Calculated properties

When a chlorine-for-selenium substitution (site 1 of 4) in 4Ha-NbSe$_{2}$ (1 in 24) is calculated with rev-vdW-DF2, the N(E) within ~0.4 eV of E$_{F}$ is 0.728 states/eV per atom.
When a (10-11)-oriented surface of AgMgCl$_{3}$ (space group R-3, No. 148) (10.7 Å film) is calculated with HSEsol (remark: doubtful: it includes the strain energy of another functional's geometry), the surface formation energy is 0.28 J m⁻².
When a gallium-for-boron substitution (site 3 of 4) in NiCo$_{2}$FeB$_{4}$ (space group Pm, No. 6) (1 in 16) is calculated with BLYP (remark: doubtful: it includes the strain energy of another functional's geometry), the substitutional energy is 2.77 eV.
We ran hybrid DFT (HSE06) on a (110)-oriented surface of Ni$_{5}$Pt$_{3}$ (space group P4/mmm, No. 123) (3.8 Å film) (remark: doubtful: it includes the strain energy of another functional's geometry) and found that its surface formation energy is 1.76 J m⁻².
When a (100)-oriented surface of AgAu$_{3}$ (space group I4/mmm, No. 139) (6.1 Å film) is calculated with r2SCAN+SOC, the workfunction is 4.90 eV.
We ran DFT (r2SCAN) on a sulfur-for-selenium substitution (site 1 of 2) in a sheet of ReSeTe (1 in 12) (remark: doubtful) and found that its ionization potential is 5.05 eV.
We ran HISS+SOC on a (110)-oriented surface of AgFeSc$_{2}$ (space group P4/mmm, No. 123) (6.6 Å film) (remark: doubtful) and found that its N(E) within ~0.2 eV of E$_{F}$ is 0.562 states/eV per atom.
When a film, in (100) orientation, of IrFe$_{3}$ (about 8 Å thick ({0001} on the underlying hexagonal axes)) is calculated with DFT (PBEsol) (remark: doubtful), the net spin moment is 0.44 Bohr magnetons per atom.
We ran hybrid DFT (HSE06) on a (001)-oriented surface of CsTeSe$_{3}$ (space group P2$_{1}$/c, No. 14) (13.1 Å film) and found that its surface formation energy is 0.13 J m⁻².
When a rhenium-for-molybdenum substitution (next to 8 Mo and 4 Ni) in NiPtMo$_{6}$ (space group P4/mmm, No. 123) (1 in 24) is calculated with r2SCAN+SOC, the N(E) within ~0.4 eV of E$_{F}$ is 0.815 states/eV per atom.
We ran DFT (LDA) on a (110)-oriented surface of NiTiHf$_{2}$ (space group P4/mmm, No. 123) (8.8 Å film) and found that its calculated bandgap is 0.00 eV.
When an atomically thin sheet of HfS$_{2}$ is calculated with DFT (r2SCAN), the calculated widest gap in the density of states around E$_{F}$ is 1.699 eV and the calculated HOMO-LUMO gap is 1.699 eV.
We ran DFT (r2SCAN) on neutral antisite silicon on the tellurium sublattice in La$_{5}$Si$_{2}$Te (space group Fmmm, No. 69) (32-atom cell) (remark: doubtful: this method may have relaxed the cell to another structure than the given one) and found that its N(E) within ~0.4 eV of E$_{F}$ is 1.020 states/eV per atom.
When a bromine-for-selenium substitution (6-fold site) in Sb$_{2}$SeTe$_{2}$ (space group P-1, No. 2) (1 in 6) is calculated with DFT (LDA), the substitutional energy is -0.34 eV.
We ran hybrid DFT (HSE06) on Ga$_{13}$Mg$_{3}$ (space group Amm2, No. 38) and found that its N(E) within ~0.4 eV of E$_{F}$ is 0.327 states/eV per atom.
When a rhenium-for-zinc substitution in LiNbO3-type TiZnO$_{3}$ (space group R3c, No. 161) (1 in 8) is calculated with N12, the total magnetization of the cell is 1 μ_B and the largest atomic spin magnetic moment is 0.763 μ_B.
We ran HSE06+D3(BJ) on a bismuth-for-tellurium substitution in ordered Ga$_{0.5}$Al$_{0.5}$Te$_{0.5}$S$_{0.5}$ (space group P3m1, No. 156) (1 in 9) (remark: doubtful: the k-mesh, or the interpolation on it, may be too coarse) and found that its calculated widest gap in the density of states around E$_{F}$ is 0.570 eV, its total magnetization of the cell is 1 μ_B and its largest atomic spin magnetic moment is 0.202 μ_B.
We ran BEEF-vdW on Hf substituting for Sc in ScBiRu2O6 (space group R3) (1 in 4) (remark: doubtful: it includes the strain energy of another functional's geometry) and found that its substitutional energy is -0.04 eV.
We ran DFT (r2SCAN) on Au7In6Sb2 (space group P-3m1) and found that its atomic volume is 23.2 A^3/atom.
We ran hybrid DFT (HSE06) on a (110)-oriented surface of ZrHf$_{2}$O (space group Pnna, No. 52) (9.4 Å film) (remark: doubtful: it includes the strain energy of another functional's geometry) and found that its surface formation energy is 2.22 J m⁻².
When a chlorine-for-oxygen substitution (site 1 of 3) in Ni$_{3}$La$_{4}$O$_{8}$ (space group Fmmm, No. 69) (1 in 16) is calculated with HISS (remark: doubtful: the cells may be in different spin or electronic states, so their differences needn't come from the stated change), the total magnetization of the cell is 5 μ_B.
When the (11-20) surface of Li2HCl (space group R-3m) (8.3 Å film) is calculated with DFT (r2SCAN), the geometric slab thickness excluding atomic radii is 7.263 Å and the separation of the closest pair of atoms is 1.934 Å.
When a (111)-oriented surface of Ru$_{6}$Nb$_{2}$B (space group Fm-3m, No. 225) (9.1 Å film) is calculated with HSE12, the N(E) within ~0.2 eV of E$_{F}$ is 0.418 states/eV per atom.
We ran hybrid DFT (HSE06) on ordered Ge$_{0.375}$Sn$_{0.625}$ (space group Fmm2, No. 42) and found that its N(E) within ~0.4 eV of E$_{F}$ is 0.045 states/eV per atom.